We ran DFT-r2SCAN on Sc4PtZn3 (space group No. 123) and found that its volume per atom is 18.2 Å^3/atom.

We ran DFT-r2SCAN on MgHfIn (space group No. 194) and found that its volume per atom is 21.0 Å^3/atom.

We ran DFT-r2SCAN on TlSnHF6 (space group P1) and found that its volume per atom is 15.8 Å^3/atom.

When BaAu2Si (space group No. 122) is calculated with DFT-r2SCAN, the volume per atom is 29.2 Å^3/atom.

We ran DFT-r2SCAN on MoPt2Au (space group No. 123) and found that its volume per atom is 15.8 Å^3/atom.

When Y3Mg3AgAl2 (space group No. 189) is calculated with DFT-r2SCAN, the volume per atom is 23.6 Å^3/atom.

We ran DFT-r2SCAN on Y3Ir7Zn2 (space group No. 166) and found that its volume per atom is 17.3 Å^3/atom.

We ran DFT-r2SCAN on Ni2AuSn (space group No. 225) and found that its volume per atom is 14.4 Å^3/atom.